## tetragonal PtZr5 in P4/mmm, No. 123
r2SCAN meta-GGA results
width of the hyperbolic frequency range: 0.00 eV
interband ε2 averaged over 800–2500 nm: 47

## orthorhombic Ga5Pt2Sr in Immm, No. 71
r2SCAN meta-GGA results
width of the hyperbolic frequency range: 0.00 eV
interband ε2 averaged over 800–2500 nm: 33

## tetragonal Al5CaSc4 in P4/mmm, No. 123
r2SCAN meta-GGA results
width of the hyperbolic frequency range: 0.00 eV
interband ε2 averaged over 800–2500 nm: 24

## tetragonal AuBaPtSn2 in P4/nmm, No. 129
r2SCAN meta-GGA results
width of the hyperbolic frequency range: 0.00 eV
interband ε2 averaged over 800–2500 nm: 26

## orthorhombic Ag4Ba in Fmmm, No. 69
r2SCAN meta-GGA results
width of the hyperbolic frequency range: 0.00 eV
interband ε2 averaged over 800–2500 nm: 36

## tetragonal CuGe4Pt3Sr2 in P-4m2, No. 115
r2SCAN meta-GGA results
width of the hyperbolic frequency range: 0.00 eV
interband ε2 averaged over 800–2500 nm: 34

## hexagonal AuInTm in P-62m, No. 189
r2SCAN meta-GGA results
width of the hyperbolic frequency range: 0.31 eV
interband ε2 averaged over 800–2500 nm: 26

## orthorhombic In4IrMg in Pmma, No. 51
r2SCAN meta-GGA results
width of the hyperbolic frequency range: 0.00 eV
interband ε2 averaged over 800–2500 nm: 32

## NiCuZn6 in I4/mmm
r2SCAN meta-GGA results
width of the hyperbolic frequency range: 0.00 eV
interband ε2 averaged over 800–2500 nm: 34

## orthorhombic N2PdSe in Cmcm, No. 63
r2SCAN+rVV10 results
width of the hyperbolic frequency range: 0.58 eV
interband ε2 averaged over 800–2500 nm: 3.6

## orthorhombic PPdPt2 in Cmcm, No. 63
r2SCAN meta-GGA results
width of the hyperbolic frequency range: 0.00 eV
interband ε2 averaged over 800–2500 nm: 27

## orthorhombic Ba2In3La in Cmmm, No. 65
r2SCAN meta-GGA results
width of the hyperbolic frequency range: 0.00 eV
interband ε2 averaged over 800–2500 nm: 32

## hexagonal Ba3NaO9Os2 in P63/mmc, No. 194
r2SCAN meta-GGA results
width of the hyperbolic frequency range: 0.15 eV
interband ε2 averaged over 800–2500 nm: 1.5

## orthorhombic AgIrZn6 in Pmm2, No. 25
r2SCAN meta-GGA results
width of the hyperbolic frequency range: 0.00 eV
interband ε2 averaged over 800–2500 nm: 38

## monoclinic Ga2In5Mg5 in C2/m, No. 12
r2SCAN meta-GGA results
width of the hyperbolic frequency range: 0.00 eV
interband ε2 averaged over 800–2500 nm: 87

## tetragonal PdY2Zn7 in P-4m2, No. 115
r2SCAN meta-GGA results
width of the hyperbolic frequency range: 0.00 eV
interband ε2 averaged over 800–2500 nm: 40